Crystal  Symmetry  System  Functional  Remark  Result
dissociation of adsorbed AlH(N(CH3)2) into adsorbed AlH and adsorbed N(CH3)2 on Mo(110)  -  -  rev-vdW-DF2  the barrier may be far too high, as the path may not begin at the reactant's lowest pose  Al-N distance in the transition state (breaking bond) 2.17 Å; magnitude of the transition state's imaginary frequency (rigid slab) 113 cm-1; net Bader charge on the adsorbate in the transition state -0.08 e; zero-point correction to the forward barrier -0.02 eV
S substituting for Ru at the Σ3 (112)[1-10] symmetric tilt grain boundary in CsCl-type RuAl  -  2.29 solute atoms per nm²  PBEsol + Landauer transport  the same calculation in r2SCAN missed its lab check on pure metals' clean boundaries; may not be converged  specific resistance added to the clean boundary's 0.553 fΩ m²; specific resistance 1.18 fΩ m²; mean electron reflection probability 61.6 %; Landauer conductance per area 0.5246 ×10¹⁵ S/m²
dissociation of gaseous AlCl2(NC4H8) into AlCl2 and NC4H8  -  ligand: pyrrolidino  PBE0-D3(BJ)//ωB97X-D3(BJ)  not checked against measurements  bond dissociation energy at 0 K 3.72 eV
a shorted capacitor of polar (Pca21) Hf0.5Zr0.5O2 (001) between W(110) electrodes  -  8 cation planes thick, ordered alloy, bcc W strained to fit the film, abrupt single-domain model, polarization counted from cubic fluorite, with 1/2 O removed and 1/2 N added for each outermost cation at its top interface, polarized toward the top interface  RPBE on r2SCAN+rVV10 geometries  not checked against measurements  shift of the top interface's electron barrier from the stoichiometric interface's -0.62 eV
InGaZnO4  P2/m  substitutional Hf on the In site adjacent to a missing Ga atom, Ga and Zn ordered in rows, charge -1, spin 1/2, on the In site with 6 O at a mean 2.19 Å, about C1 symmetry, nucleus: Ga with 5 O at 1.80 to 2.17 Å, 2.17 Å from the atom with the most spin  DD-PBE0 on HSE06 geometries  the isotropic part lacks core polarization  isotropic ⁶⁹Ga hyperfine coupling a -45.9 MHz; axial ⁶⁹Ga hyperfine coupling b (A∥ = a + 2b) -0.84 MHz
monolayer GaSe-type AlS on a polar monolayer of CuInP2S6  -  √3×√3 on 1×1 cells, rotated by 30°, the polar layer strained to fit, as the polar layer's dipole switches from away from GaSe-type AlS to toward it  rev-vdW-DF2  not checked against measurements  change in energy -1.38 meV/Å²; change in the electrostatic potential step (vacuum above minus below) 0.902 V; change in the conduction band offset (GaSe-type AlS's edge minus the polar layer's) -0.576 eV; change in the mean electrostatic potential at GaSe-type AlS's atoms relative to the polar layer's 0.490 V
a-In-Zn-O (cation ratio In:Zn = 1:1)  -  O atom (bonded to 2 In and 2 Zn; 2.90 Å from the defect) at an O vacancy (charge 0; the missing O was bonded to 3 In; nearest metals In at 1.8 Å, In at 1.9 Å, In at 2.7 Å, Zn at 3.0 Å and Zn at 3.3 Å)  HSE06 on r2SCAN geometries  such values missed their lab check; a learned potential made the glass  quadrupole coupling C_Q of ¹⁷O 2.41 MHz
3C-SiC (F-43m) with N on 6.25% of the C sites (3.0×10²¹ cm⁻³)  -  periodic array of neutral dopants, at the undoped r2SCAN lattice, no spin-orbit coupling  TASK on r2SCAN geometries  not checked against measurements; the Fermi level is uncertain  Fermi level above the conduction band edge 1.021 eV
MgO  Fm-3m  substitutional C on the O site, charge +1, spin 3/2, about Oh symmetry, nucleus: O with 6 Mg at 2.10 to 2.13 Å, 2.96 Å from the atom with the most spin, mean of 12 alike  r2SCAN on HSE06 geometries  -  quadrupole coupling eQVzz/h of ¹⁷O 0.52 MHz; net spin on the atom (in its Voronoi cell) 0.043 electrons
process CHClBr2(g) + e⁻ → CHBr2(g) + Cl⁺(g) + 2e⁻  -  -  B2GP-PLYP-D3(BJ)//ωB97X-D3(BJ)  this method's mean absolute error is over its lab check's limit  thermochemical threshold energy at 0 K 15.99 eV
Ga-substituted Al0.67Sc0.33N in the layered hexagonal phase, kept flat, with Ga at 8.33% cation-site occupancy  -  fully relaxed, single Al28Sc16Ga4N48 SQS  DFT-PBEsol  -  lattice constant a 3.437 Å; lattice constant c 4.299 Å
an isolated pair of neutral B and P atoms  -  lowest electronic state found, head-on collision, by centre-of-mass energy  scalar-relativistic Hartree-Fock  not checked against measurements  distance of closest approach (at 1000 eV) 0.2766 Å; distance of closest approach (at 3000 eV) 0.1507 Å
wurtzite CdSe  -  N at an interstitial site  r2SCAN+rVV10  -  Bader charge of the N atom (defect charge +1) -0.95 e; Bader charge of the N atom (defect charge 0) -1.00 e; Bader charge of the N atom (defect charge -1) -1.23 e
CoIn3  P42/mnm  r2SCAN structure  r2SCAN + Boltzmann transport with a constant mean free path  this method missed its lab check; the mean Hall coefficient's sign depends on the scattering that is assumed; the bands' parts of the mean Hall coefficient nearly cancel, so unequal scattering could change even its sign  ordinary weak-field Hall coefficient at 295 K (negative if electron-like) (field along a) 6.73 ×10⁻¹⁰ m³/C; ordinary weak-field Hall coefficient at 295 K (negative if electron-like) (field along c) -11.5 ×10⁻¹⁰ m³/C; ordinary weak-field Hall coefficient at 295 K (negative if electron-like) (averaged over directions) 0.635 ×10⁻¹⁰ m³/C
gas-phase reaction cyclo[CH2CH2CH2CHCH] → CpH + H2  -  -  transition-state theory on PBE0-D3(BJ) with Lindemann falloff  the same calculation in ωB97M-V missed its lab check on main-group rates  log10 of the rate constant in s⁻¹ (300 °C, in 100 Pa of N2) -8.5
F-Si(100) surface (2×1, 1 F on each dimer atom)  -  etch step (*Si)CF3 + HF(g) → *SiF + CHF3(g) (HF breaking the last C-Si back bond; once the site has reacted with 2 F2; C in place of the reacting Si atom), 1.18 nm² surface cell  RPBE//r2SCAN+rVV10  not checked against measurements; may include the relief of strain in an etched pit  reaction energy (from the separated reactants to the separated products) -1.96 eV; reaction energy (from the separated reactants to the adsorbed products, before desorption) -1.74 eV; desorption energy of the gaseous product -0.22 eV
polar Pca2₁ phase of Hf0.5Zr0.5O2 with 6.25 cat.% Sc and compensating vacancies on 1.56% of O sites  -  (001)-oriented film at -3% biaxial strain, single Hf15Zr15Sc2O63 special quasirandom structure  DFT (r2SCAN)  not checked against measurements  lattice constant a 5.099 Å; lattice constant b 4.899 Å; lattice constant c 5.191 Å
H2O2 + W(O)2(OH)(OW(O)2(OH)) → W(O)2(OH)2 + W(O)2(OH)(OOH) (in water)  -  1 M undissociated species in pure water, implicit solvent only  LC-ωPBE-D3(BJ)/SMD//B3LYP-D4  checked against only a few measurements  Gibbs energy of reaction at 25 °C 25.3 kJ/mol
α-quartz SiO2  P3_221  substitutional Zr on the Si site adjacent to a missing Si atom, charge 0, atom: O with 2 O at 1.44 to 1.48 Å and 1 Zr at 2.47 Å, part of the defect  r2SCAN ΔSCF  such values missed their lab check  initial-state part of the O 1s shift (relative to the perfect crystal) 5.04 eV
isolated neutral La–Os atom pair  -  lowest-lying state found, central collision (b = 0), energy in the centre-of-mass frame  scalar-relativistic ωB97M-V  not checked against measurements; lacks spin-orbit coupling, which matters here  distance of closest approach (at 1 eV) 1.751 Å; distance of closest approach (at 3 eV) 1.707 Å; distance of closest approach (at 10 eV) 1.608 Å; distance of closest approach (at 30 eV) 1.453 Å; distance of closest approach (at 100 eV) 1.232 Å; distance of closest approach (at 300 eV) 1.010 Å
initially bare Al(111), after adsorbing 3.6 F per nm²  -  removal of one surface atom as AlF3(g), 0.83 nm² cell  rev-vdW-DF2//r2SCAN+rVV10  not checked against measurements; a rebuilt layer, which a real surface needn't reach; an upper bound  removal energy (at the easiest site found, with any ligands taken from the surface) 1.34 eV
the reaction cyclo[C(CHCH3)CHCHCHCHCH]* → cyclo[C(CHCH2)CHCHCHCHCH]* + H* on Ru(0001) precovered with 2.0 CN per nm²  -  1.02 nm² cell  r2SCAN+rVV10//rev-vdW-DF2  the same calculation in rev-vdW-DF2 missed its lab check on clean surfaces' barriers  activation barrier from the adsorbed reactant 0.74 eV; reverse activation barrier from the separately adsorbed products 1.16 eV; energy of the transition state less that on the clean surface, both relative to the gas -0.08 eV
amorphous In-Ga oxide (In:Ga = 1:1)  -  O atom (bonded to 1 In and 2 Ga; 3.74 Å from the defect) (the lower in coupling of 2 such) at interstitial H (charge +1; as a hydroxyl; nearest metals Ga at 2.3 Å, Ga at 2.3 Å, Ga at 2.5 Å, Ga at 2.9 Å and In at 3.2 Å)  LAK on r2SCAN geometries  such values missed their lab check; a learned potential made the glass  quadrupole coupling C_Q of ¹⁷O 5.06 MHz
5-layer WS2 with AbA BcB AbA BcB AbA stacking  -  stacking order: bottom → top, anions: uppercase  r2SCAN+rVV10  not checked against measurements  mean electrostatic potential at layer 5's atoms minus layer 4's (from the bottom) 46.0 mV; electron transfer upward from layer 4 to layer 5 -1.65 ×10¹² cm⁻²
gas-phase reaction ZnH(iBu) → ZnH2 + Me2C=CH2  -  -  ωB97M-V//PBE0-D3(BJ)  not checked against measurements  reaction enthalpy at 298 K 86.8 kJ/mol; Gibbs energy of reaction at 298 K and 1 bar 45 kJ/mol; Gibbs energy of reaction at 500 K and 1 bar 16 kJ/mol; Gibbs energy of reaction at 700 K and 1 bar -13 kJ/mol
Os (hcp) bicrystal with a (30-32) symmetric tilt boundary, rotation axis [1-210]  -  -  RPBE  not checked against measurements  work of separation 4.87 J/m²
zinc-blende GeSi  F-43m  Cr on Ge's site, ordered model, neutral, 2 unpaired electrons  DFT-PBEsol  from a small supercell, whose images affect the defect strongly  distance from Cr to Si (the 4 nearest Si) 2.38 Å; stretching force constant between Cr and Si (the 4 nearest Si) 7.5 eV/Å²
gaseous C6F5  -  name: pentafluorophenyl radical  PBE0-D3(BJ)//ωB97X-D3(BJ)  not checked against measurements  vertical ionization energy 9.91 eV; vertical electron affinity 2.69 eV; anion vertical detachment energy 3.39 eV
the aqueous equilibrium [RuF3(H2O)3] ⇌ [RuF3(OH)(H2O)2]⁻ + H⁺  -  -  ωB97M-V/C-PCM//B3LYP-D4 with no outer waters and a literature proton hydration energy  the same calculation in ωB97M-V/SMD missed its lab check  pKa at 25 °C 4.5
one Mo atom on suspended single-layer 1H-MoS2 with two adjacent S2 double vacancies, each an empty column  -  landing site, 77 atoms in the sheet supercell  r2SCAN+rVV10  -  highest filled level relative to the vacuum (on the atom's side) -5.48 eV; lowest empty level relative to the vacuum (on the atom's side) -4.91 eV
bare m-HfO2(-111) surface  -  ordered monolayer of the carboxylic acid C9H18O2 (R-COOH → RCOO* + H*, R = octyl, H* on a surface anion), Γ = 4.58 molecules nm⁻², 2/cell  r2SCAN+rVV10 on rev-vdW-DF2 geometries  not checked against measurements  reaction energy per molecule (from the uncoated surface and the gas, negative if favourable) -2.87 eV
one F atom replacing one O atom in amorphous In-Ga-Zn oxide (In:Ga:Zn atomic ratio 2:1:2)  -  per-site values, averaged  HSE06 (relaxed in HSE06)  a learned potential made the glass; not checked against measurements; the sites that gave a value needn't be typical  reaction energy of filling the O vacancy (negative if favourable) (from ½F2, charge 0 when empty and +1 when filled, Fermi level at the conduction band minimum) -4.42 eV